Simulation summary

bare (0001) surface of α-Al2O3, Br atom (bonded to Br) of intact adsorbed Br2, coverage = 0.73/nm2 | r2SCAN on r2SCAN+rVV10 geometries (remark: less sure, as electrons probably drifted into a level that the hole pulls down; a charge-transfer final state, so the main line may lie higher) | Bader charge on core-ionised Br, counting the hole's positive charge: 0.32 e | adsorbate's uptake of Bader electrons in response to core ionisation (overstates the charge transfer): 0.51